[TASK] substitutional Mg on an Ga site with added H near the amorphous SiO2/amorphous InGaZnO4 interface, 2.7 Å into the amorphous InGaZnO4 from interface 1 (remark: one site in one model; shallow levels aren't counted): equilibrium charge state over the entire bandgap of amorphous InGaZnO4 = 0.00 e
[DFT-HSE06] In_Al defect near the interface between amorphous Al2O3 and the amorphous InGaZnO4 beneath it, 0.4 Å into the amorphous Al2O3 from interface 2, at a site bonded to 4 O (remark: one site in one model; shallow levels aren't counted): equilibrium charge state over the entire bandgap of amorphous InGaZnO4 = 0.00 e